Within r2SCAN+rVV10//rev-vdW-DF2, AlH3 adsorbed on the Al-terminated NiAl(100) surface (remark: the same calculation in rev-vdW-DF2 missed its lab check on binding energies) is found to have a ΔG of adsorption at 200 °C and a pressure of 10 Pa, harmonic adsorbate model of -1.95 eV, a ΔG of adsorption at 300 °C and a pressure of 10 Pa, harmonic adsorbate model of -1.69 eV and a ΔG of adsorption at 400 °C and a pressure of 10 Pa, harmonic adsorbate model of -1.44 eV.